B27 SiTi(1 0 0) surface, film thickness 16.3 Å / PW91 / electronic DOS in a window of about ±0.2 eV centered on the Fermi energy 0.496 states/eV per atom
AuCoLi2Mg4 (space group R-3m, #166) / WC / electronic DOS in a window of about ±0.2 eV centered on the Fermi energy 0.527 states/eV per atom
WMoSi4 (space group C2/m), (100) surface, 3.9 Å film / GGA-PBEsol / electronic DOS in a window of about ±0.2 eV centered on the Fermi energy 1.145 states/eV per atom
PtRu2(0 0 1) surface (space group Immm, #71), film thickness 16.3 Å / GGA-PBE / electronic DOS in a window of about ±0.2 eV centered on the Fermi energy 1.269 states/eV per atom
Au2Pd, (001)-oriented slab, t ≈ 12 Å, outermost Au atoms replaced with Li / r²SCAN+SOC / electronic DOS in a window of about ±0.2 eV centered on the Fermi energy 0.302 states/eV per atom
NiAl, (110) film, about 14 Å thick / vdW-DF-C09 / electronic DOS in a window of about ±0.2 eV centered on the Fermi energy 0.492 states/eV per atom
NiSi2 (space group Fm-3m), (111) surface, 12.6 Å film / AM05 / electronic DOS in a window of about ±0.2 eV centered on the Fermi energy 0.327 states/eV per atom
SeTeZr (space group P-3m1, #164) / LDA / electronic DOS in a window of about ±0.2 eV centered on the Fermi energy 0.242 states/eV per atom
MoSi2-type PdTi2(1 0 0) surface, film thickness 7.7 Å / revPBE / electronic DOS in a window of about ±0.2 eV centered on the Fermi energy 1.256 states/eV per atom
In, (111)-oriented slab, t ≈ 9 Å, outermost In atoms replaced with Ag / GGA-PBEsol / electronic DOS in a window of about ±0.2 eV centered on the Fermi energy 0.362 states/eV per atom
L12 TiZn3(1 1 1) surface (space group Pm-3m, #221), film thickness 17.8 Å / optB86b-vdW / electronic DOS in a window of about ±0.2 eV centered on the Fermi energy 0.778 states/eV per atom
CuTa(10-10) surface (space group R-3m, #166), film thickness 6.5 Å / GGA-PBE / electronic DOS in a window of about ±0.2 eV centered on the Fermi energy 0.720 states/eV per atom
MgNi2Ga (space group Fm-3m) / r²SCAN / electronic DOS in a window of about ±0.2 eV centered on the Fermi energy 0.590 states/eV per atom / avg. Fermi velocity vF 5.424 10⁵ m/s
NbVAsP (space group Imm2), (100) surface, 6.6 Å film / GGA-PBE / electronic DOS in a window of about ±0.2 eV centered on the Fermi energy 0.881 states/eV per atom
delta-NTi(1 1 0) surface, film thickness 10.4 Å / PW91 / electronic DOS in a window of about ±0.2 eV centered on the Fermi energy 0.458 states/eV per atom
Al2B2N3P (space group Cm, #8) / GGA-PBEsol / electronic DOS in a window of about ±0.2 eV centered on the Fermi energy 0.220 states/eV per atom
C54 Ge2Ti(1 0 0) surface (space group Fddd, #70), film thickness 4.9 Å / revPBE / electronic DOS in a window of about ±0.2 eV centered on the Fermi energy 0.521 states/eV per atom
alpha-ThSi2-type LaSi2(1 0 0) surface, film thickness 6.5 Å / GGA-PBE (remark: doubtful) / electronic DOS in a window of about ±0.2 eV centered on the Fermi energy 0.672 states/eV per atom
1T-S2Ta (space group P-3m1, #164), two-dimensional (2D) nanosheet, 2-layer stack / r²SCAN+D3(BJ) / electronic DOS in a window of about ±0.2 eV centered on the Fermi energy 0.512 states/eV per atom
Sb3ScSeTe2(11-20) surface (space group R3m, #160), film thickness 10.4 Å / GGA-PBE / electronic DOS in a window of about ±0.2 eV centered on the Fermi energy 0.297 states/eV per atom
NbMo (space group Cmmm), (100) surface, 9.7 Å film / WC / electronic DOS in a window of about ±0.2 eV centered on the Fermi energy 1.328 states/eV per atom
Cs2ZrPAs (space group Immm) / optB88-vdW / electronic DOS in a window of about ±0.2 eV centered on the Fermi energy 1.161 states/eV per atom
BiLi(1 1 0) surface (space group P4/mmm, #123), film thickness 4.7 Å / r²SCAN / electronic DOS in a window of about ±0.2 eV centered on the Fermi energy 0.386 states/eV per atom
B2 AlPt(1 1 0) surface (space group Pm-3m, #221), film thickness 6.5 Å / GGA-PBEsol / electronic DOS in a window of about ±0.2 eV centered on the Fermi energy 0.418 states/eV per atom
Ag3In, (111) film, about 10 Å thick, with Sn for the outermost In / GGA-PBE (remark: doubtful) / electronic DOS in a window of about ±0.2 eV centered on the Fermi energy 0.432 states/eV per atom
Zr3N2 (space group R-3c), (0001) surface, 10.5 Å film / GGA-PBE / electronic DOS in a window of about ±0.2 eV centered on the Fermi energy 0.750 states/eV per atom
2H-Ag(0001) surface, film thickness 14.4 Å / GGA-PBE / electronic DOS in a window of about ±0.2 eV centered on the Fermi energy 0.304 states/eV per atom
Cu3Se2(1 0 0) surface (space group P-421m, #113), film thickness 9.4 Å / vdW-DF2 / electronic DOS in a window of about ±0.2 eV centered on the Fermi energy 0.681 states/eV per atom
NiCu3 (space group Pmmm), (110) surface, 4.1 Å film / GGA-PBEsol (remark: doubtful) / electronic DOS in a window of about ±0.2 eV centered on the Fermi energy 0.705 states/eV per atom
TiW(1 0 0) surface (space group Cmmm, #65), film thickness 7.8 Å / r²SCAN / electronic DOS in a window of about ±0.2 eV centered on the Fermi energy 1.207 states/eV per atom
As4VY(1 0 0) surface (space group Pmn21, #31), film thickness 3.5 Å / LDA / electronic DOS in a window of about ±0.2 eV centered on the Fermi energy 0.913 states/eV per atom
TaSi2 (space group Fddd), (001) surface, 8.7 Å film / GGA-PBEsol / electronic DOS in a window of about ±0.2 eV centered on the Fermi energy 0.760 states/eV per atom